a-SiOCN (11 at.% H, Si₄₀O₄₀N₁₈C₁₀H₁₄ supercell), reaction Si-O + HBr → Si-Br + H-O of one molecule with one Si-O bond, scissile bond 1.67 Å, one site picked for low product energy, Si reaction center bound to 3 O and 1 C, departing O bound to 2 Si at 153° from the scissile bond by transition-state theory on r²SCAN+rVV10 (remark: not checked against measurements; the glass is a bond-switching model; rough, as the saddle's unstable mode wasn't resolved; no tunnelling or back reaction) -> log10 of the prefactor in s⁻¹ (including the zero-point term, 900 °C) 11.7
ReCoB [Pnma] by DFT (r2SCAN) (remark: not checked against measurements; the lattice has imaginary phonons at 295 K in one or more functionals) -> share of the Fermi surface area (open sheets) 38 %, share of the Fermi surface area (closed electron pockets) 49 %, share of the Fermi surface area (closed hole pockets) 13 %
a-Al₂O₃ functionalized with OH at 7.2 groups/nm², C atom (bonded to N and 3 C; one of 2 alike) of intact adsorbed W(NtBu)2(NMe2)2, surface coverage 0.45 nm⁻² by PBEsol ΔSCF on r²SCAN+rVV10 geometries (remark: its lab check passed, but had no case like this; one small patch, and a learned potential made the glass; the surface is metastable, as it has a lower form; at best metastable, as a reacted form is lower) -> core-level C 1s binding energy (from the vacuum level of the adsorbate-free surface, calibrated to one measured line) 291.17 eV
hydrolytic scission of the Si–N linkage of Si(OSiH₃)₃-NHSiH₃, a molecular model of silicon oxynitride, facilitated by NH₃ in aqueous medium, 3 additional explicit water molecules, 1 M etchant, associative mechanism by LC-ωPBE-D3(BJ)/SMD//B3LYP-D4 (remark: this method missed its lab check) -> Gibbs energy of the fourth transition state relative to the separated reactants (Si-N breaks, 25 °C) 33.8 kJ/mol, Gibbs energy of the product complex relative to the separated reactants (25 °C) -3.5 kJ/mol
hydroxylated h-La₂O₃(0001) with 10.0 OH nm⁻², surface O atom (bonded to 2 La, and to Ti of the adsorbate; 0.1 Å below the adsorbate-free surface's top heavy atom) beside the adsorbed product of the step O-Ti(NMe2)3* + H2O → O-Ti(NMe2)2(OH)* + HNMe2 (earlier: Ti(NMe2)4 binds at O-H and loses NMe2 as HNMe2), surface coverage 0.83 nm⁻² by HSE06 ΔSCF on r²SCAN+rVV10 geometries (remark: its lab check passed, but had no case like this; one of several forms of this termination; the surface is metastable, as it has a lower form; the product may have lower forms; a little less sure, as it converged slowly) -> core-level O 1s binding energy (from the vacuum level of the adsorbate-free surface, calibrated to one measured line) 533.06 eV
adsorbate-free GaN(101̄0), etch step *NH2 + *NH → *N + NH3(g) (NH3 forming from NH2 and a neighbouring NH; once the site has reacted with 3 HBr), 0.99 nm² supercell by rev-vdW-DF2//r²SCAN+rVV10 (remark: not checked against measurements; other bonds change too; the initial surface may have a lower form) -> reaction energy (to the separated products, at the best site found) 3.14 eV
zinc-blende aluminum arsenide [F4̄3m, cubic], C_As-O_As pair, q = 0, point group Cs by HSE06 at r²SCAN's lattice (remark: further local modes may be missing) -> bond length C-Al (the shortest at the defect, 64-site cell, one k-point) 1.955 Å, mean distance from O to 3 Al neighbours (for the defect's O, 64-site cell, one k-point) 1.933 Å
reaction Ru(C6H6)* → Ru(cyclo[CCHCHCHCHCH])* + H* on Ru/Si-terminated CsCl-type RuSi(110) precovered with 14.4 Si per nm², 0.97 nm² surface supercell by optB88-vdW//rev-vdW-DF2 (remark: the same calculation in rev-vdW-DF2 missed its lab check on clean surfaces' barriers; the surface itself rearranges; the barrier may be too low, as DFT didn't follow the whole path) -> activation barrier from the adsorbed reactant 1.90 eV, reverse activation barrier from the separately adsorbed products 1.48 eV
initially bare TiN(100), then modified (added Cl: 5.6 per nm²), recoil ejection of TiCl from the surface, kick along the outward normal to the group TiCl as a whole, which has 5 Ti-N bonds to the surface and whose Ti lies 2.25 Å below the highest atom, 0.71 nm² cell at 0 K, one trajectory after a recoil of 8.294 eV by r²SCAN molecular dynamics -> kinetic energy of the TiCl along the normal (at 13.46 fs) 7.36 eV, kinetic energy of the TiCl along the normal (at 24.62 fs) 5.77 eV, kinetic energy of the TiCl along the normal (at 39.5 fs) 3.68 eV, kinetic energy of the TiCl along the normal (at 59.07 fs) 2.16 eV, kinetic energy of the TiCl along the normal (at 87.14 fs) 1.28 eV, kinetic energy of the TiCl along the normal (at 118.01 fs) 0.80 eV
CH₃CH₂I(a) → C₂H₅(a) + I(a) on the Ru(0001) surface with a preadsorbed iodine density of 4.9 atoms/nm², 1.02 nm² surface supercell by RPBE//rev-vdW-DF2 (remark: further bonds break past the saddle; the reactant is unbound in this method, so this means little) -> activation barrier from the adsorbed reactant 0.61 eV
hydrogen-passivated Si(100)-2×1 surface with one H bonded to each dimer Si atom, reaction Si-H* + Zr(NEtMe)4 → Si-Zr(NEtMe)3* + HNEtMe (ligand exchange on a hydrogen-ended surface), 1.18 nm² surface cell by r²SCAN+rVV10 (remark: crowded by its periodic images; the saddle covers only part of the step) -> change in the cell's outward dipole (at the transition state, from the surface before the step) 0.91 e Å, Hirshfeld charge of the reacting Si atom (at the transition state) -0.03 e, Hirshfeld charge of the reacting H atom (at the transition state) -0.01 e, Hirshfeld charge of the reacting Zr atom (at the transition state) 0.92 e, Hirshfeld charge of the reacting N atom (at the transition state) -0.19 e
fluorinated (1̄11)-oriented surface of monoclinic-phase HfO₂ with fluorine at 18.3 atoms per square nanometre, one impact of a neutral 50 eV Ar atom, incidence 0° from the normal, target 0.1 Å from the outermost atom, F, straight path 0.08 Å from F elevated 1.8 Å above the top and 0.69 Å from Hf at the top, T_slab = 0 K by r²SCAN molecular dynamics (remark: one trajectory, not a mean) -> greatest depth of the Ar (below the host's highest atom, negative above it) -2.34 Å, closest approach of the projectile to any F atom 1.30 Å, closest approach of the projectile to any Hf atom 2.59 Å, greatest recoil energy of any of the slab's O atoms 1.77 eV, greatest recoil energy of any of the slab's Hf atoms 10.13 eV, greatest recoil energy of any of the slab's F atoms 28.96 eV
monolayer AlSe (GaSe type) on monolayer ZrS₂, antiparallel-stacked, AbC BaaB, bottom-up stacking notation, uppercase anions, strained into a commensurate 1×1 cell by rev-vdW-DF2 with spin-orbit coupling (remark: not checked against measurements) -> valence band maximum relative to the vacuum above (at 0.28 of the way from Γ to K) -6.029 eV, share of the valence band maximum on layer 1 from the bottom 12 %, share of the valence band maximum on layer 2 from the bottom 88 %, conduction band minimum relative to the vacuum above (at M) -5.403 eV, share of the conduction band minimum on layer 1 from the bottom 99 %, share of the conduction band minimum on layer 2 from the bottom 1 %
Si(OSiH₃)F₂–OSiH₃ + H2O (aqueous Si–O cleavage, SiO₂ cluster model), no extra explicit H2O, [etchant] = 1 M, direct route, no adduct by r²SCAN-D4/SMD//B3LYP-D4 (remark: this method missed its lab check; the change with temperature is unreliable) -> log10 of the Eyring rate per bond in s⁻¹ (80 °C, in pure water) -5.4, log10 of the Eyring rate per bond in s⁻¹ (160 °C, in pure water) -3.0
α-phase AlF₃(112̄0), reaction Al* + 3 F* + 2 C2H6(g) → Al vacancy + AlF(C2H5)2(g) + 2 HF(g) at a top Al atom (originally bonded to 5 F), surface unit cell of 1.39 nm² by rev-vdW-DF2//r²SCAN+rVV10 (remark: r2SCAN+rVV10 missed its lab check on which materials etch) -> overall reaction energy per atom removed 7.33 eV
rhodium aluminide [Pm3̄m, cubic], La_Al center, rich limits from the elemental reference phases or the onset of spontaneous vacancy formation, neglecting secondary compound phases by RPBE on r²SCAN geometries (remark: not checked against measurements) -> solution energy (Rh-rich, La from bulk La) 1.38 eV, solution energy (Al-rich, La from bulk La) 2.96 eV